Simulation summary

At the DFT-PBE level, a slab model of the (010) surface of TiAl2 intermetallic (around 12 angstroms thick, outermost aluminum swapped out for silicon) shows a N(E) within ~0.2 eV of E_F of 0.530 states/eV per atom.
At the DFT (LDA) level, the (101) surface plane of CsMn2P2 (cesium manganese phosphide) (I4/mmm, #139) (t_film = 3.6 Å) (remark: doubtful) shows a N(E) within ~0.2 eV of E_F of 0.567 states/eV per atom and a spin polarisation near the Fermi level of -26.79 %.
According to r2SCAN+rVV10, a 2D sheet of WReS3Te (P21/m, #11) (thickness of 3 layers) has a N(E) within ~0.2 eV of E_F of 0.391 states/eV per atom.
At the DFT (r2SCAN) level, the (100) surface plane of In6Al intermetallic (C2/m, #12) (t_film = 17.5 Å) shows a N(E) within ~0.2 eV of E_F of 0.383 states/eV per atom.